First-principles data

Compound	Case	Theory	Remark	Result
amorphous indium-zinc oxide (2:1 In:Zn)	hydroxyl's O at interstitial H (charge +1)	r2SCAN with a full core hole	such values missed their lab check; a learned potential made the glass; some sites aren't minima in HSE06; some sites include a lasting rearrangement of the glass	1σ scatter of the O K-edge XAS center-of-gravity shift over 32 sites 0.22 eV; O K-edge XANES centre-of-gravity shift relative to the defect-free host at the same atom, averaged over the 5 sites coordinated by 2 In 1.00 eV; mean O K-edge XAS centroid shift for the 10 sites bonded to 2 In and 1 Zn, relative to the same atom in the defect-free structure 1.09 eV; O K-edge XANES centre-of-gravity shift relative to the defect-free host at the same atom, averaged over the 10 sites coordinated by 3 In 0.97 eV; mean O K-edge XAS centroid shift for the 3 sites bonded to 1 In and 1 Zn, relative to the same atom in the defect-free structure 1.22 eV; mean O K-edge XAS centroid shift for the 4 sites bonded to 1 In and 2 Zn, relative to the same atom in the defect-free structure 0.84 eV
a-InGaZnO (In:Ga:Zn = 3:1:1)	O atom (of those within 4 Å) whose 1s level changes most at an O vacancy (charge +2)	LAK with a full core hole on r2SCAN geometries	such values missed their lab check; a learned potential made the glass; some sites aren't minima in HSE06; some sites include a lasting rearrangement of the glass	1σ scatter of the O K-edge XAS center-of-gravity shift over 34 sites 0.15 eV; O K-edge XAS centroid shift versus the same atom in the defect-free cell, averaged over 5 sites with 2 In, 1 Ga and 1 Zn neighbours -0.19 eV; O K-edge XANES centre-of-gravity shift relative to the defect-free host at the same atom, averaged over the 4 sites coordinated by 3 In -0.18 eV; O K-edge XANES centre-of-gravity shift relative to the defect-free host at the same atom, averaged over the 4 sites coordinated by 4 In -0.19 eV; O K-edge XAS centroid shift versus the same atom in the defect-free cell, averaged over 5 sites with 1 In, 1 Ga and 1 Zn neighbours -0.08 eV
amorphous In-Ga oxide (In:Ga = 2:1)	hydroxyl's O at interstitial H (charge +1)	LAK with a full core hole on r2SCAN geometries	such values missed their lab check; a learned potential made the glass; some sites include a lasting rearrangement of the glass	1σ scatter of the O K-edge XAS center-of-gravity shift over 33 sites 0.27 eV; O K-edge XANES centre-of-gravity shift relative to the defect-free host at the same atom, averaged over the 7 sites coordinated by 2 In 0.74 eV; mean O K-edge XAS centroid shift for the 4 sites bonded to 2 In and 1 Ga, relative to the same atom in the defect-free structure 0.77 eV; O K-edge XANES centre-of-gravity shift relative to the defect-free host at the same atom, averaged over the 11 sites coordinated by 3 In 0.98 eV; mean O K-edge XAS centroid shift for the 3 sites bonded to 1 In and 1 Ga, relative to the same atom in the defect-free structure 0.97 eV; mean O K-edge XAS centroid shift for the 7 sites bonded to 1 In and 2 Ga, relative to the same atom in the defect-free structure 1.03 eV
amorphous In-Ga oxide (In:Ga = 1:5)	O atom (of those within 4 Å) whose 1s level changes most at an O vacancy (charge 0)	r2SCAN with a full core hole	such values missed their lab check; a learned potential made the glass; some sites include a lasting rearrangement of the glass	1σ scatter of the O K-edge XAS center-of-gravity shift over 32 sites 0.26 eV; O K-edge XANES centre-of-gravity shift relative to the defect-free host at the same atom, averaged over the 4 sites coordinated by 2 Ga -0.10 eV; O K-edge XANES centre-of-gravity shift relative to the defect-free host at the same atom, averaged over the 15 sites coordinated by 3 Ga -0.01 eV; mean O K-edge XAS centroid shift for the 11 sites bonded to 1 In and 2 Ga, relative to the same atom in the defect-free structure -0.02 eV